{"compound": "stannite CZGS", "method": "PET-MAD-S 1.6 (machine-learned potential)", "volume [Å³/atom]": 19}
{"compound": "monoclinic InGaO3", "space_group": "C2/m", "system": "(100) surface, 19.1 Å film", "method": "PBEsol", "electron affinity [eV]": 5.0}
{"compound": "TiVC₂", "space_group": "P4/mmm", "method": "r²SCAN", "calculated band gap [eV]": 0.0}
{"compound": "Zr₃Ag", "space_group": "P4/mmm", "system": "scandium substitutional on zirconium (site 1 of 2), under -1% of biaxial strain in the (001) plane, 16.7% Sc", "method": "r²SCAN", "density of states within about 0.4 eV of the Fermi level [states/eV per atom]": 1.269}
{"compound": "Nb4AsP3", "space_group": "C2", "method": "PBE", "formation energy [eV/atom]": -1.0}
{"compound": "TiNbCN", "space_group": "P3m1", "system": "boron substitutional on carbon, 11.1% B", "method": "optB86b-vdW", "density of states within about 0.4 eV of the Fermi level [states/eV per atom]": 0.673}
{"compound": "rutile titania(001)", "system": "5.9 Å film", "method": "PBEsol", "electron affinity [eV]": 4.1, "measured": "TiO2 (rutile, P42/mnm): electron affinity 3.9 eV (approximate)"}
{"compound": "Sn₂PtS₄Se₂", "space_group": "C2/m", "system": "two-dimensional structure, 1 layer", "method": "PBE+D3(BJ)", "cleavage energy [J/m2]": 0.4}
{"compound": "InGa2N3", "space_group": "P3m1", "method": "LDA", "lattice constant a [Å]": 3.260, "lattice constant c [Å]": 16.09}
{"compound": "TiSiO₄ (titanium orthosilicate)", "space_group": "Cmmm", "system": "(100) surface plane, 15.6 Å film", "method": "HSE06", "calculated smallest direct gap [eV]": 2.473}
{"compound": "In₂Ga₄AsSb₅", "space_group": "Pm", "method": "PBEsol", "remark": "doubtful", "density of states within about 0.4 eV of the Fermi level [states/eV per atom]": 0.072}
{"compound": "ZrTiO4", "space_group": "I-4m2", "method": "MACE-MPA-0 (machine-learned potential)", "volume [Å³/atom]": 13}
{"compound": "Ti₂N₂ClBr", "space_group": "Pmm2", "method": "PBE+D3(BJ)", "remark": "doubtful", "electron effective mass [m_e]": 0.32}
{"compound": "Sr₂InSbN₄(100)", "space_group": "C2/m", "system": "5.8 Å film", "method": "PBE", "remark": "doubtful", "work function [eV]": 2.1}
{"compound": "SrAuSi₃", "space_group": "I4mm", "system": "neutral missing silicon atom (4-fold site), under +0.75% of biaxial strain in the (001) plane (on the ordered crystal's own axes), 25-atom cell", "method": "r2SCAN+D3(BJ)", "density of states within about 0.4 eV of the Fermi level [states/eV per atom]": 0.290}
{"compound": "ScIn₃AlGaN₆", "space_group": "Cm", "method": "PBEsol", "hole mass (harmonic mean over directions) [m_e]": 0.435, "energy of mixing from ScIn3Al2N6 and ScIn3Ga2N6 in the Cm structure [meV/atom]": -0.080}
{"compound": "Mg₂ZnSTe₂(11-20)", "space_group": "P3m1", "system": "8.7 Å film", "method": "PBE", "mean distance to the nearest neighbour [Å]": 2.546, "distance between the film's outermost nuclei [Å]": 7.413, "shortest distance between two atoms [Å]": 2.331}
{"compound": "InGa₂Al₂Sb₂As₃", "space_group": "Cm", "method": "SevenNet-l3i5 (machine-learned potential)", "formation energy [eV/atom]": -0.3}
{"compound": "KYF4", "system": "(11-20) film, about 8 Å thick (on the ordered crystal's own axes), with Cs for the outermost K", "method": "r²SCAN", "electron affinity [eV]": 0.6}
{"compound": "RuNiGe2", "space_group": "P4/mmm", "system": "(110) surface, 8.5 Å film", "method": "PBE", "remark": "doubtful: it includes the strain energy of another functional's geometry", "surface energy [J/m2]": 0.6}
{"compound": "SrRuO3", "space_group": "Cmcm", "system": "neutral Ru vacancy, 30-atom cell", "method": "PBE", "mean outward shift of the defect site's first shell of neighbours [Å]": 0.274, "largest shift of a host atom [Å]": 0.409}
{"compound": "W₂HfMoS₄Se₄", "space_group": "Pm", "system": "two-dimensional structure, 2 layers", "method": "r2SCAN+rVV10", "remark": "doubtful", "work function [eV]": 5.8}
{"compound": "Hf₃Zr₃N₄O₆", "space_group": "Cm", "system": "carbon substitutional on nitrogen (site 4 of 4), 1 in 8", "method": "MACE-MPA-0 (machine-learned potential)", "substitution energy [eV]": 3.3}
{"compound": "Sc₃InN₄", "space_group": "Pm-3m", "system": "neutral indium antisite on the scandium site, 32-atom cell, from the pure elements", "method": "LDA", "formation energy [eV]": 4.7}